When holes in Mg(NO3)2 (Pa-3) is calculated with HSE06 + spin-orbit coupling (remark: The holes are so heavy that they may hop rather than move in bands, which the calculation assumes), the S (300 K, doping 1e+18 cm⁻³) is 904 μV/K, the S (300 K, doping 1e+19 cm⁻³) is 706 μV/K, the S (300 K, doping 1e+20 cm⁻³) is 507 μV/K and the S (300 K, doping 1e+21 cm⁻³) is 307 μV/K.
When holes in tetradymite-type Sb<sub>2</sub>Te<sub>2</sub>Se is calculated with r2SCAN + spin-orbit coupling (remark: The undoped crystal's own electrons and holes change the coefficient by 10 μV/K or more up to 10¹⁸ per cm³ at 300 K, up to 10¹⁹ at 600 K and up to 10²⁰ at 900 K, and the second set's often at heavier doping and lower temperature too. Those values hang on the gap, and on giving electrons and holes the same relaxation time. r2SCAN usually makes a gap too narrow. HSE06 gives these bands a gap of 0.03 eV), the S (300 K, doping 1e+18 cm⁻³) is 198 μV/K, the S (300 K, doping 1e+19 cm⁻³) is 124 μV/K, the S (300 K, doping 1e+20 cm⁻³) is 127 μV/K and the S (300 K, doping 1e+21 cm⁻³) is 36 μV/K.
We ran r2SCAN + spin-orbit coupling on electrons in SrYCuTe₃ (Cmcm) (remark: The undoped crystal's own electrons and holes change the coefficient by 10 μV/K or more up to 10¹⁹ per cm³ at 900 K, and the second set's often at heavier doping and lower temperature too. Those values hang on the gap, and on giving electrons and holes the same relaxation time. r2SCAN usually makes a gap too narrow. HSE06 gives these bands a gap of 0.97 eV) and found that its S (300 K, doping 1e+18 cm⁻³) is -438 μV/K, its S (300 K, doping 1e+19 cm⁻³) is -245 μV/K, its S (300 K, doping 1e+20 cm⁻³) is -86 μV/K and its S (300 K, doping 1e+21 cm⁻³) is -25 μV/K.
When electrons in thallium neodymium sulfide TlNdS<sub>2</sub> (R-3m) is calculated with HSE06, the S (300 K, doping 1e+18 cm⁻³) is -625 μV/K, the S (300 K, doping 1e+19 cm⁻³) is -428 μV/K, the S (300 K, doping 1e+20 cm⁻³) is -236 μV/K and the S (300 K, doping 1e+21 cm⁻³) is -79 μV/K.
We ran r2SCAN + spin-orbit coupling on electrons in magnesium gallium oxide MgGa<sub>4</sub>O<sub>7</sub> (C2/c) and found that its S (300 K, doping 1e+18 cm⁻³) is -351 μV/K, its S (300 K, doping 1e+19 cm⁻³) is -166 μV/K and its S (300 K, doping 1e+20 cm⁻³) is -47 μV/K.
When electrons in Mg3Zr2TiN6 (C2/m) is calculated with r2SCAN + spin-orbit coupling (remark: The undoped crystal's own electrons and holes change the coefficient by 10 μV/K or more up to 10¹⁸ per cm³ at 900 K, and the second set's often at heavier doping and lower temperature too. Those values hang on the gap, and on giving electrons and holes the same relaxation time. r2SCAN usually makes a gap too narrow. HSE06 gives these bands a gap of 1.72 eV), the S (300 K, doping 1e+18 cm⁻³) is -490 μV/K, the S (300 K, doping 1e+19 cm⁻³) is -300 μV/K, the S (300 K, doping 1e+20 cm⁻³) is -138 μV/K and the S (300 K, doping 1e+21 cm⁻³) is -40 μV/K.
We ran HSE06 + spin-orbit coupling on electrons in BaB4O7 (Pnma) and found that its S (300 K, doping 1e+18 cm⁻³) is -614 μV/K, its S (300 K, doping 1e+19 cm⁻³) is -416 μV/K, its S (300 K, doping 1e+20 cm⁻³) is -225 μV/K and its S (300 K, doping 1e+21 cm⁻³) is -71 μV/K.
We ran r2SCAN + spin-orbit coupling on electrons in calcium magnesium fluoride Ca<sub>4</sub>MgF<sub>10</sub> (I4/m) and found that its S (300 K, doping 1e+18 cm⁻³) is -421 μV/K, its S (300 K, doping 1e+19 cm⁻³) is -229 μV/K and its S (300 K, doping 1e+20 cm⁻³) is -77 μV/K.
When holes in CdAsP (I2<sub>1</sub>2<sub>1</sub>2<sub>1</sub>) is calculated with HSE06 + spin-orbit coupling, the S (300 K, doping 1e+18 cm⁻³) is 512 μV/K, the S (300 K, doping 1e+19 cm⁻³) is 317 μV/K, the S (300 K, doping 1e+20 cm⁻³) is 141 μV/K and the S (300 K, doping 1e+21 cm⁻³) is 34 μV/K.
When electrons in silver magnesium scandium fluoride Ag<sub>2</sub>MgScF<sub>7</sub> (Imm2) is calculated with HSE06 + spin-orbit coupling, the S (300 K, doping 1e+18 cm⁻³) is -430 μV/K, the S (300 K, doping 1e+19 cm⁻³) is -237 μV/K and the S (300 K, doping 1e+20 cm⁻³) is -82 μV/K.
When electrons in β-MgMoO<sub>4</sub> is calculated with r2SCAN + spin-orbit coupling, the S (300 K, doping 1e+18 cm⁻³) is -672 μV/K, the S (300 K, doping 1e+19 cm⁻³) is -474 μV/K, the S (300 K, doping 1e+20 cm⁻³) is -280 μV/K and the S (300 K, doping 1e+21 cm⁻³) is -110 μV/K.
We ran r2SCAN + spin-orbit coupling on holes in Ba3Hf2O5S2 (I4/mmm) and found that its S (300 K, doping 1e+18 cm⁻³) is 687 μV/K, its S (300 K, doping 1e+19 cm⁻³) is 489 μV/K, its S (300 K, doping 1e+20 cm⁻³) is 295 μV/K and its S (300 K, doping 1e+21 cm⁻³) is 122 μV/K.
When holes in TiGeO<sub>4</sub> (I-4m2) is calculated with HSE06 + spin-orbit coupling, the S (300 K, doping 1e+18 cm⁻³) is 635 μV/K, the S (300 K, doping 1e+19 cm⁻³) is 438 μV/K, the S (300 K, doping 1e+20 cm⁻³) is 248 μV/K and the S (300 K, doping 1e+21 cm⁻³) is 105 μV/K.
When electrons in rock-salt LuBi (Fm-3m) is calculated with r2SCAN + spin-orbit coupling (remark: The undoped crystal's own electrons and holes change the coefficient by 10 μV/K or more up to 10²¹ per cm³ at 300 K, up to 10²¹ at 600 K and up to 10²¹ at 900 K, and the second set's often at heavier doping and lower temperature too. Those values hang on the overlap, and on giving electrons and holes the same relaxation time. r2SCAN can close a real gap. HSE06 gives these bands no gap), the S (300 K, doping 1e+18 cm⁻³) is -6 μV/K, the S (300 K, doping 1e+19 cm⁻³) is -6 μV/K, the S (300 K, doping 1e+20 cm⁻³) is -7 μV/K and the S (300 K, doping 1e+21 cm⁻³) is -8 μV/K.
We ran HSE06 + spin-orbit coupling on electrons in Rb<sub>2</sub>GeSi<sub>3</sub>O<sub>9</sub> (P6<sub>3</sub>/m) and found that its S (300 K, doping 1e+18 cm⁻³) is -388 μV/K, its S (300 K, doping 1e+19 cm⁻³) is -198 μV/K and its S (300 K, doping 1e+20 cm⁻³) is -59 μV/K.
We ran HSE06 + spin-orbit coupling on holes in β-RhBi<sub>2</sub> and found that its S (300 K, doping 1e+18 cm⁻³) is 6 μV/K, its S (300 K, doping 1e+19 cm⁻³) is 6 μV/K, its S (300 K, doping 1e+20 cm⁻³) is 10 μV/K and its S (300 K, doping 1e+21 cm⁻³) is 21 μV/K.
When holes in RbSb<sub>4</sub>F<sub>13</sub> (I4/m) is calculated with HSE06 + spin-orbit coupling (remark: The holes are so heavy that they may hop rather than move in bands, which the calculation assumes), the S (300 K, doping 1e+18 cm⁻³) is 733 μV/K, the S (300 K, doping 1e+19 cm⁻³) is 535 μV/K, the S (300 K, doping 1e+20 cm⁻³) is 337 μV/K and the S (300 K, doping 1e+21 cm⁻³) is 145 μV/K.
We ran r2SCAN + spin-orbit coupling on electrons in barium silver scandium fluoride BaAgScF<sub>6</sub> (P-31c) and found that its S (300 K, doping 1e+18 cm⁻³) is -438 μV/K, its S (300 K, doping 1e+19 cm⁻³) is -245 μV/K and its S (300 K, doping 1e+20 cm⁻³) is -86 μV/K.
When electrons in barium strontium calcium selenide Ba<sub>2</sub>SrCaSe<sub>4</sub> (P2/m) is calculated with r2SCAN + spin-orbit coupling, the S (300 K, doping 1e+18 cm⁻³) is -482 μV/K, the S (300 K, doping 1e+19 cm⁻³) is -290 μV/K, the S (300 K, doping 1e+20 cm⁻³) is -126 μV/K and the S (300 K, doping 1e+21 cm⁻³) is -32 μV/K.
When electrons in ScAlCO (P6<sub>3</sub>mc) is calculated with r2SCAN + spin-orbit coupling, the S (300 K, doping 1e+18 cm⁻³) is -584 μV/K, the S (300 K, doping 1e+19 cm⁻³) is -386 μV/K, the S (300 K, doping 1e+20 cm⁻³) is -199 μV/K and the S (300 K, doping 1e+21 cm⁻³) is -70 μV/K.
When electrons in rubidium carbide RbC<sub>8</sub> (Fddd) is calculated with HSE06 + spin-orbit coupling, the S (300 K, doping 1e+18 cm⁻³) is -5 μV/K, the S (300 K, doping 1e+19 cm⁻³) is -5 μV/K, the S (300 K, doping 1e+20 cm⁻³) is -5 μV/K and the S (300 K, doping 1e+21 cm⁻³) is -5 μV/K.
We ran r2SCAN + spin-orbit coupling on holes in AgAlSiS<sub>4</sub> (I-4) and found that its S (300 K, doping 1e+18 cm⁻³) is 710 μV/K, its S (300 K, doping 1e+19 cm⁻³) is 512 μV/K, its S (300 K, doping 1e+20 cm⁻³) is 319 μV/K and its S (300 K, doping 1e+21 cm⁻³) is 148 μV/K.
When electrons in lanthanum tantalum oxide LaTaO<sub>4</sub> (I4<sub>1</sub>/a) is calculated with r2SCAN + spin-orbit coupling, the S (300 K, doping 1e+18 cm⁻³) is -748 μV/K, the S (300 K, doping 1e+19 cm⁻³) is -550 μV/K, the S (300 K, doping 1e+20 cm⁻³) is -352 μV/K and the S (300 K, doping 1e+21 cm⁻³) is -156 μV/K.
When electrons in calcium lanthanum copper sulfide CaLa<sub>4</sub>Cu<sub>6</sub>S<sub>10</sub> (P-1) is calculated with HSE06 + spin-orbit coupling, the S (300 K, doping 1e+18 cm⁻³) is -589 μV/K, the S (300 K, doping 1e+19 cm⁻³) is -392 μV/K, the S (300 K, doping 1e+20 cm⁻³) is -203 μV/K and the S (300 K, doping 1e+21 cm⁻³) is -55 μV/K.